DFT results

compound	symmetry	method	result
LaTaO4	P2/c	r²SCAN	d_NN(Ta–O) 1.87 Å; d_NN(La–O) 2.42 Å
Ba₂SrTeO₆	C2/m, #12	r²SCAN	d_NN(Te–O) 1.93 Å; d_NN(Sr–O) 2.41 Å; d_NN(Ba–O) 2.75 Å
Ag₆VF₁₂	R3̄, #148	r²SCAN	d_NN(V–F) 1.82 Å; d_NN(Ag–F) 2.17 Å
LaAlIrO₆	P3̄1c, #163	r²SCAN	d_NN(Al–O) 1.90 Å; d_NN(Ir–O) 1.93 Å; d_NN(La–O) 2.44 Å
Fe₁₄O₁₅	P1̄, #2	r²SCAN+U	d_NN(Fe–O) 2.01 Å
LuCuO₂	R3̄m, #166	r²SCAN	d_NN(Cu–O) 1.82 Å; d_NN(Lu–O) 2.23 Å
Ag₂CuPO₄	P1, #1	r²SCAN	d_NN(P–O) 1.54 Å; d_NN(Cu–O) 1.88 Å; d_NN(Ag–O) 2.31 Å
AgBSe₂	I4̄2d, #122	r²SCAN	d_NN(B–Se) 2.09 Å; d_NN(Ag–Se) 2.66 Å
VP₂O₇	P2₁, #4	r²SCAN+U	d_NN(P–O) 1.50 Å; d_NN(V–O) 1.88 Å
CdSc₂S₄ thiospinel	-	r²SCAN	d_NN(Cd–S) 2.52 Å; d_NN(Sc–S) 2.59 Å
Ba₂CaSeO₆	Fm3̄m, #225	r²SCAN	d_NN(Se–O) 1.82 Å; d_NN(Ca–O) 2.28 Å; d_NN(Ba–O) 2.91 Å
Ni₂FeSe₄	C2/m, #12	r²SCAN	d_NN(Ni–Se) 2.42 Å; d_NN(Fe–Se) 2.50 Å
copper zinc tin sulphide	P4̄2c, #112	r²SCAN	d_NN(Cu–S) 2.29 Å; d_NN(Zn–S) 2.34 Å; d_NN(Sn–S) 2.44 Å
InSbSe	Cm	r²SCAN+rVV10	d_NN(In–Se) 2.64 Å; d_NN(In–Sb) 2.81 Å
CdBeSe₂	Pna2₁, #33	r²SCAN	d_NN(Be–Se) 2.24 Å; d_NN(Cd–Se) 2.64 Å
BaCoIrO₆	P312, #149	r²SCAN+U	d_NN(Co–O) 1.87 Å; d_NN(Ir–O) 1.90 Å; d_NN(Ba–O) 2.68 Å
La2WN4	Fddd	r²SCAN	d_NN(W–N) 1.87 Å; d_NN(La–N) 2.48 Å
SrB₂S₄	R3̄, #148	r²SCAN	d_NN(B–S) 1.79 Å; d_NN(Sr–S) 3.04 Å
normal spinel dimagnesium titanate	-	r²SCAN	d_NN(Ti–O) 1.84 Å; d_NN(Mg–O) 2.08 Å
Ti₃Nb₂C₄	C2/m, #12	r²SCAN	d_NN(Ti–C) 2.10 Å; d_NN(Nb–C) 2.12 Å
ordered Na₀.₂₅Li₀.₇₅NH₂	I4̄, #82	r²SCAN	d_NN(N–H) 1.02 Å; d_NN(Li–N) 2.04 Å; d_NN(Na–N) 2.48 Å
B2 tin monotelluride	-	r²SCAN+rVV10	d_NN(Sn–Te) 3.34 Å
CeCuS₂	P2₁/c, #14	r²SCAN	d_NN(Cu–S) 2.32 Å; d_NN(Ce–S) 2.84 Å
neodymium metaphosphate	C222₁, #20	r²SCAN	d_NN(P–O) 1.48 Å; d_NN(Nd–O) 2.38 Å
KZn₄(BO₃)₃	P2/c, #13	r²SCAN	d_NN(B–O) 1.34 Å; d_NN(Zn–O) 1.90 Å; d_NN(K–O) 2.84 Å
trithorium tetraphosphide	I4̄3d, #220	r²SCAN	d_NN(Th–P) 2.95 Å
dimagnesium diborate	P2₁/c, #14	r²SCAN	d_NN(B–O) 1.34 Å; d_NN(Mg–O) 1.98 Å
Ca₂BiScO₆	P2₁/c, #14	r²SCAN	d_NN(Bi–O) 2.10 Å; d_NN(Sc–O) 2.10 Å; d_NN(Ca–O) 2.33 Å
Ba₂CaReO₆	P1̄, #2	r²SCAN	d_NN(Re–O) 1.92 Å; d_NN(Ca–O) 2.28 Å; d_NN(Ba–O) 2.84 Å
Hg₂Zn₂OF₆	Fd3̄m, #227	r²SCAN	d_NN(Zn–F) 2.00 Å; d_NN(Hg–O) 2.26 Å
ordered ZnSn₀.₅Si₀.₅As₂	I4̄2m, #121	r²SCAN	d_NN(Si–As) 2.38 Å; d_NN(Zn–As) 2.44 Å; d_NN(Sn–As) 2.64 Å
LaMoN₃	R3c, #161	r²SCAN	d_NN(Mo–N) 1.85 Å; d_NN(La–N) 2.57 Å